At the LAK on r2SCAN geometries level, a Zn atom (bonded to 4 O; 2.70 Å from the defect) (the higher in coupling of 2 such) at interstitial H (charge +1; as a hydroxyl; nearest metals Zn at 2.7 Å, Zn at 2.7 Å, Zn at 2.7 Å, Zn at 3.5 Å and In at 3.8 Å) in low-density amorphous structure of InGaZnO<sub>4</sub> at 5.24 grams per cubic centimetre (remark: such values missed their lab check; a learned potential made the glass) shows a quadrupole coupling C_Q of ⁶⁷Zn of 38.8 MHz.